Calculated properties

Crystal; Space group; System; Theory; Remark; Result
reaction Ru(tmm)(CO)2* → Ru(CO)2* + tmm* on Al-terminated RuAl(100); -; tmm: trimethylenemethane; optB88-vdW//rev-vdW-DF2; "this method puts whole depositions too far uphill; a bond is so stretched that an adsorbate may be little more than its pieces"; reaction energy (each species adsorbed separately) -0.34 eV
4H-SiC; -; W in an interstitial position (Wᵢ), total spin moment of 1 μB in the +1 charge state and 0 μB in the 0 charge state; HSE; such energies were too low in their lab check; "vertical emission energy if radiative (electron capture at charge +1) 0.77 eV; vertical photoionization energy (electron release from charge 0) 1.61 eV; vertical emission energy if radiative (hole capture at charge 0) 1.53 eV; vertical photoionization energy (hole release from charge +1) 2.37 eV"
amorphous HfO2 with 6.7 OH per nm²; -; "tetrakis(dimethylamido)hafnium adsorbed on a full inhibitor layer of pyrrole (bound by pyrrole + OH* → C4H4N* + H2O; 3.3 per nm²), less one molecule per cell,, 1.19 nm² cell"; transition-state theory on HSE06-D3(BJ)//r2SCAN+rVV10; "not checked against measurements; one patch of a glass that a learned potential made; with estimated vibrations"; "Arrhenius activation energy of molecular desorption (250 °C) 1.29 eV; log10 of the rate constant of molecular desorption in s⁻¹ (150 °C) 3.6; log10 of the rate constant of molecular desorption in s⁻¹ (250 °C) 6.6; log10 of the rate constant of molecular desorption in s⁻¹ (350 °C) 8.6"
amorphous InGaZnO4 of low density (5.24 g/cm³); -; Zn atom (bonded to 4 O at 1.93 to 1.99 Å), defect-free, quenched sample 1; r2SCAN with semicore states; "such values missed their lab check; a learned potential made the glass"; quadrupole coupling C_Q of ⁶⁷Zn 11.7 MHz
gaseous NiCl2(OMe2); -; name: dichloro(dimethyl ether)nickel; ωB97M-V//ωB97X-D3(BJ); -; ground-state spin multiplicity 3
bare monoclinic ZrO2(-111); -; Hf atom (bonded to 4 N, and to 2 O of the surface) of intact adsorbed Hf(NEtMe)4, coverage 0.75 per nm²; r2SCAN+rVV10; -; "shortest bond length Hf-N 2.06 Å; longest bond length Hf-N 2.30 Å; shortest bond length Hf-O (to the surface) 2.15 Å; longest bond length Hf-O (to the surface) 2.37 Å; height above the adsorbate-free surface's top heavy atom 1.6 Å"
a-Al₂O₃ (7.2 OH/nm²); -; reaction O-H* + Ru(C6H6)(chd) → O-Ru(C6H6)(chd·H)* (Ru(C6H6)(chd) = (benzene)(1,3-cyclohexadiene)ruthenium), at a gas pressure of 10 Pa, in a 1.11 nm² simulation cell; transition-state theory on ωB97M-V//r2SCAN+rVV10; "r2SCAN+rVV10 missed its lab check on sticking probabilities; a lower path may exist; includes a surface proton's move; one patch of a glass that a learned potential made; other bonds change too; the product can fall back, so it assumes a further step that takes 1 s; the slab has a lower form"; "log10 of the net rate per site in s⁻¹, ignoring competing reactions (150 °C) -5.2; log10 of the net rate per site in s⁻¹, ignoring competing reactions (250 °C) -7.1; log10 of the net rate per site in s⁻¹, ignoring competing reactions (350 °C) -8.4; log10 of the net rate per site in s⁻¹, ignoring competing reactions (450 °C) -9.4"
MgO; Fm-3m; vacancy on the Mg sublattice neighboring a N-for-O substitution (VMg–NO), charge -2, spin 1/2, about C4v symmetry, nucleus: O with 6 Mg at 2.07 to 2.13 Å, 3.01 Å from the atom with the most spin, mean of 4 alike; HSE; -; "isotropic ¹⁷O hyperfine coupling a 1.82 MHz; axial ¹⁷O hyperfine coupling b (A∥ = a + 2b) -0.16 MHz; quadrupole coupling eQVzz/h of ¹⁷O 0.34 MHz; field-gradient asymmetry η 0.05; net spin on the atom (in its Voronoi cell) -0.001 electrons; net p spin on the atom (in its PAW sphere) -0.001 electrons"
SiClCH₂CHCH₂ on Si-terminated CoSi₂(111); -; -; optB88-vdW//rev-vdW-DF2; the same calculation in rev-vdW-DF2 missed its lab check; formation energy (against CH4(g), SiH4(g), HCl(g) and H2(g)) 1.02 eV
β-Si₃N₄; -; Ta in an interstitial position (Taᵢ), charge -2, spin 1/2, about C1 symmetry, nucleus: Si with 4 N at 1.73 to 1.76 Å, 3.51 Å from the atom with the most spin; PBEsol on HSE06 geometries; a lower, rearranged state exists; net spin on the atom (in its Voronoi cell) 0.007 electrons
a-In–Ga–Zn–O with cation ratio In:Ga:Zn = 1:2:1; -; "Ga atom (bonded to 4 O; 2.38 Å from the defect) at an O vacancy (charge 0; the missing O was bonded to 3 Ga; nearest metals Ga at 1.6 Å, Ga at 1.6 Å, Ga at 2.4 Å, Ga at 3.2 Å and Zn at 3.4 Å)"; LAK on r2SCAN geometries; "such values missed their lab check; a learned potential made the glass"; quadrupole coupling C_Q of ⁷¹Ga 21.3 MHz
thermal ALD growth of Mo on the Mo(321) surface by alternating (C5H5)2MoH2 and HCOOH pulses; -; doses: 10 Pa for 2 s then 100 Pa for 10 s, with 5 s purges; a mean-field microkinetic model on optB88-vdW//rev-vdW-DF2 (worse than guessing on published processes); "this model missed its lab check; every site acts as a step edge in the model; the precursor already loosens a ligand as it lands; the model has no sink for the precursor's carbon, so any that stays limits growth; saturation is unsure, as dense layers rebuild the surface; no growth of Mo, with solid C favoured; that may be false, as this functional puts deposition too far uphill"; "net Mo growth per cycle (100 °C) 0.00 atoms/nm²; net Mo growth per cycle (200 °C) 0.00 atoms/nm²; net Mo growth per cycle (300 °C) 0.00 atoms/nm²"